Calculations on Ti2NbRuAl4 (space group #47) with SevenNet-0 (machine-learned potential) (remark: doubtful: it relaxed to a cell whose proportions differ from the given one's by over 8%) yield an atomic volume of 15.8 Å³/atom. Calculations on Mg3HfZrTiN6 (space group #5) with r2SCAN+D3(BJ)-ATM (remark: doubtful) yield a CBM effective mass of 0.42 m₀. With r2SCAN, we obtain for MgHg2Te3 (space group #36) a lowest optical phonon frequency at Γ (imaginary shown as negative) of 19.26 1/cm, a lattice thermal conductivity at room temperature, averaged over x, y and z of 0.592 W m-1 K-1 and a κl,avg (300 K, no isotope scattering) of 0.594 W m-1 K-1. With SevenNet-l3i5 (machine-learned potential), we obtain for TaRhIr2 (space group #123) (remark: without LO-TO splitting) a highest phonon wavenumber at q = 0 (without LO–TO splitting) of 187 1/cm.